First-principles data

Compound & System & Method & Remark & Result \\
\hline
HI adsorbed on Al/Ni-terminated NiAl(110) precovered with 7.5 I per nm² & 0.94 nm² cell & rev-vdW-DF2 & this method missed its lab check on clean surfaces & energy of adsorption (negative = exothermic) -0.31 eV \\
MoO2Cl2/AlN(10-10)-(OH,H) with one OH on every top Al and one H on every top N & coverage 1.08 per nm², intact & HSE06-D3//r²SCAN+rVV10 & not checked against measurements; the surface is metastable, as it has a lower form & adsorption energy, defined as E(adsorbate/surface) − E(surface) − E(free adsorbate) -1.73 eV \\
Ru(acac)2(CO)2 adsorbed on Ru(10-15) precovered with 10.6 B per nm² & 1.69 nm² cell, acac: acetylacetonate & rev-vdW-DF2 & this method missed its lab check on clean surfaces; the surface itself rearranges; the search may have missed a lower arrangement of the layer & energy of adsorption (negative = exothermic) -2.88 eV \\
AlMe2(OiPr) adsorbed on fluorinated bixbyite In2O3(111), with 3.4 bridging F per nm² & coverage 0.56 per nm², intact & ωB97M-V//r²SCAN+rVV10 & not checked against measurements; counts from the monomer, though the vapour can be largely dimers; at best metastable, as a reacted form is lower in r2SCAN+rVV10 & adsorption energy, defined as E(adsorbate/surface) − E(surface) − E(free adsorbate) -2.97 eV \\
CF2 adsorbed on hydroxylated α-Al2O3(0001), with 5.1 terminal OH and 5.1 bridging OH per nm² & coverage 0.73 per nm², intact & ωB97M-V//r²SCAN+rVV10 & not checked against measurements; at best metastable, as a reacted form is lower in r2SCAN+rVV10; a bond of the surface opens & adsorption energy, defined as E(adsorbate/surface) − E(surface) − E(free adsorbate) -0.95 eV \\
Ir(hfac)(CO)2 adsorbed on Ir(211) precovered with 7.7 O per nm² & 1.82 nm² cell, hfac: hexafluoroacetylacetonate & optB88-vdW//rev-vdW-DF2 & the same calculation in rev-vdW-DF2 missed its lab check on clean surfaces & energy of adsorption (negative = exothermic) -1.64 eV \\
SiMe3Cl adsorbed on α-quartz SiO2(0001) with 9.7 F per nm² & coverage 0.70 per nm², intact & ωB97M-V//r²SCAN+rVV10 & not checked against measurements & adsorption energy, defined as E(adsorbate/surface) − E(surface) − E(free adsorbate) -0.33 eV \\
Si2H6 adsorbed on Si(111), with one Cl on each top Si atom & coverage 0.87 per nm², intact & RPBE-D3//r²SCAN+rVV10 & not checked against measurements; at best metastable, as a reacted form is lower in r2SCAN+rVV10 & adsorption energy, defined as E(adsorbate/surface) − E(surface) − E(free adsorbate) -0.21 eV \\
ring fragment cyclo[CH(SiCl3)CHCHCHCH] adsorbed on the Si-terminated Mo5Si3(110) facet & - & optB88-vdW//rev-vdW-DF2 & the same calculation in rev-vdW-DF2 missed its lab check & energy of adsorption (negative = exothermic) -1.68 eV; formation energy with HCl(g), SiH4(g), CH4(g) and H2(g) as reference species 1.64 eV \\
further Zn atom added to Rh(111) with an existing Zn coverage of 15.9 atoms nm⁻² & 1.57 nm² cell & r²SCAN+rVV10//rev-vdW-DF2 & the same calculation in rev-vdW-DF2 missed its lab check on clean surfaces; the slab's lower magnetic state isn't used & energy of adsorption (negative = exothermic) -0.76 eV \\
Co/Si-terminated CoSi2(110) with adsorbed CH3NCH2 & - & rev-vdW-DF2 & this method missed its lab check & energy of adsorption (negative = exothermic) -1.89 eV; ΔE_form with CH4, NH3 and H2 gases as the energy reference 1.21 eV \\
PH3 adsorbate on hydroxylated monoclinic ZrO2(-111) with surface densities of 2.3 nm⁻² terminal OH, 2.3 nm⁻² bridging OH and 2.3 nm⁻² H2O & coverage 0.75 per nm², intact & r²SCAN+rVV10 & not checked against measurements & adsorption energy, defined as E(adsorbate/surface) − E(surface) − E(free adsorbate) -0.65 eV \\
WO2Cl2 adsorbed on Si-terminated tetragonal WSi2(112) precovered with 4.8 CH3 per nm² & 1.24 nm² cell & rev-vdW-DF2 & this method missed its lab check on clean surfaces; the surface itself rearranges; the layer rearranges into a higher form than its reference, and a lower one may exist & energy of adsorption (negative = exothermic) -1.14 eV \\
SiH2I2 on the CH3-modified NbSi2(10-12) slab (silicon termination, initial CH3 surface density 7.8 per nm²) & 1.53 nm² cell & optB88-vdW//rev-vdW-DF2 & the same calculation in rev-vdW-DF2 missed its lab check on clean surfaces; the surface itself rearranges; an adsorbed state may be short-lived; it may split as it lands; may include a further rebuilding of the surface & energy of adsorption (negative = exothermic) -0.57 eV \\
Ta(NtBu)(NEt2)3 adsorbed on fluorinated bixbyite Y2O3(111), with 3.1 bridging F per nm² & coverage 0.52 per nm², intact & rev-vdW-DF2//r²SCAN+rVV10 & not checked against measurements; a bond of the surface opens & adsorption energy, defined as E(adsorbate/surface) − E(surface) − E(free adsorbate) -1.29 eV \\
HNMe2 adsorbed on fluorinated hexagonal La2O3(0001), with 15.0 F per nm² & coverage 0.83 per nm², intact & RPBE-D3//r²SCAN+rVV10 & not checked against measurements; one of several forms of this termination; the surface is metastable, as it has a lower form & adsorption energy, defined as E(adsorbate/surface) − E(surface) − E(free adsorbate) -1.01 eV \\
HCl adsorbed on Ni-terminated δ-Ni2Si(100) (axes b < a < c) precovered with 5.7 Cl per nm² & 1.05 nm² cell & rev-vdW-DF2 & this method missed its lab check on clean surfaces; an adsorbed state may be short-lived & energy of adsorption (negative = exothermic) -0.75 eV \\
SiH2I2/MgO(100), clean surface & coverage 0.71 per nm², intact & ωB97M-V//r²SCAN+rVV10 & not checked against measurements & adsorption energy, defined as E(adsorbate/surface) − E(surface) − E(free adsorbate) -1.45 eV \\
Hf(OiPr)4 adsorbed on Si0.5Ge0.5(100)-(2×1), with one H on each dimer atom & coverage 0.41 per nm², intact & rev-vdW-DF2//r²SCAN+rVV10 & not checked against measurements; one random arrangement of the alloy; counts from the monomer, though the vapour can be largely dimers; at best metastable, as a reacted form is lower in r2SCAN+rVV10 & adsorption energy, defined as E(adsorbate/surface) − E(surface) − E(free adsorbate) -0.73 eV \\
CH3N(CH3)CHCH2 adsorbed on Al-terminated Ni2Al3(10-11) & - & r²SCAN+rVV10//rev-vdW-DF2 & the same calculation in rev-vdW-DF2 missed its lab check & energy of adsorption (negative = exothermic) -2.39 eV; ΔE_form with CH4, NH3 and H2 gases as the energy reference 2.58 eV \\
hexafluoroacetylacetone (enol) adsorbed on hydroxylated monoclinic HfO2(001), with 7.6 bridging OH per nm² & coverage 0.95 per nm², intact & RPBE-D3//r²SCAN+rVV10 & not checked against measurements; at best metastable, as a reacted form is lower in r2SCAN+rVV10 & adsorption energy, defined as E(adsorbate/surface) − E(surface) − E(free adsorbate) -0.13 eV \\
MoF6 adsorbed on Mo(110) with a precoverage of 5.3 CO nm⁻² & 1.12 nm² cell & RPBE//rev-vdW-DF2 & the same calculation in rev-vdW-DF2 missed its lab check on clean surfaces; the layer rearranges into a higher form than its reference, and a lower one may exist; an adsorbed state may be short-lived & energy of adsorption (negative = exothermic) -1.40 eV; E_ads − E_ads(clean surface), positive if weaker 0.06 eV \\
H2 adsorbed on Ni/Si-terminated NiSi(111) precovered with 1.9 (EtCp) per nm² & 1.54 nm² cell & r²SCAN+rVV10//rev-vdW-DF2 & the same calculation in rev-vdW-DF2 missed its lab check on clean surfaces & energy of adsorption (negative = exothermic) -0.08 eV \\
atomic F adsorbed on Ru/Si-terminated CsCl-type RuSi(110) precovered with 12.3 F per nm² & 0.97 nm² cell & rev-vdW-DF2 & this method missed its lab check on clean surfaces; the surface itself rearranges; the layer rearranges into a lower form than its reference; the layer has a lower arrangement that the search missed; may include a further rebuilding of the surface & energy of adsorption (negative = exothermic) -4.24 eV \\
HBr adsorbed on the graphite(0001) surface & coverage 0.77 per nm², intact & rev-vdW-DF2//r²SCAN+rVV10 & not checked against measurements & adsorption energy, defined as E(adsorbate/surface) − E(surface) − E(free adsorbate) -0.18 eV \\
CH3 on the Al-precovered (14.3 atoms nm⁻²), Al/Co-terminated CoAl(110) surface & 0.91 nm² cell & r²SCAN+rVV10//rev-vdW-DF2 & the same calculation in rev-vdW-DF2 missed its lab check on clean surfaces; the slab's lower magnetic state isn't used & energy of adsorption (negative = exothermic) -2.61 eV; E_ads − E_ads(clean surface), positive if weaker -0.29 eV \\
Al(Me-amd)Cl2 adsorbed on Al/Cu-terminated θ-CuAl2(101) & Me-amd: N,N'-dimethylacetamidinate & rev-vdW-DF2 & this method missed its lab check; some starts fell apart, so it may be short-lived & energy of adsorption (negative = exothermic) -1.53 eV; ΔEf (vs. Al(s), CH4(g), NH3(g), HCl(g), H2(g)) -0.58 eV \\
BCl3 on copper (100) covered by half a monolayer of Cl in fourfold hollow sites (c(2×2) overlayer) & coverage 0.99 per nm², intact & rev-vdW-DF2 & not checked against measurements & adsorption energy, defined as E(adsorbate/surface) − E(surface) − E(free adsorbate) -0.29 eV \\
CpH adsorbed on Al-terminated D023-ZrAl3(110) & - & r²SCAN+rVV10//rev-vdW-DF2 & the same calculation in rev-vdW-DF2 missed its lab check & energy of adsorption (negative = exothermic) -1.22 eV; formation energy with CH4(g) and H2(g) as reference states 5.54 eV \\
CH3* on Al/Sc-terminated Al3Sc(111) precovered with 8.6 Cl*/nm² & 1.16 nm² cell & rev-vdW-DF2 & this method missed its lab check on clean surfaces & energy of adsorption (negative = exothermic) -1.95 eV; E_ads − E_ads(clean surface), positive if weaker 0.22 eV \\
CoCp(CO)2 adsorbed on bare GaN(10-10) & coverage 1.01 per nm², intact & r²SCAN+rVV10 & not checked against measurements & adsorption energy, defined as E(adsorbate/surface) − E(surface) − E(free adsorbate) -2.85 eV \\
Si2H6 on Si-terminated tetragonal MoSi2(112) with 8.1 preadsorbed Cl atoms per nm² & 1.24 nm² cell & r²SCAN+rVV10//rev-vdW-DF2 & the same calculation in rev-vdW-DF2 missed its lab check on clean surfaces; the surface itself rearranges; the layer has a lower arrangement that the search missed; may include a further rebuilding of the surface & energy of adsorption (negative = exothermic) -0.36 eV; E_ads − E_ads(clean surface), positive if weaker 0.01 eV \\